{"compound": "reduced-density amorphous InGaZnO4 (ρ = 4.75 g cm⁻³)", "system": "O atom (bonded to 1 In, 1 Ga and 1 Zn at 1.86 to 2.02 Å), defect-free, melt-quenched sample 7", "method": "r2SCAN", "remark": "such values missed their lab check; a learned potential made the glass", "¹⁷O C_Q [MHz]": 5.11, "η (EFG)": 0.88}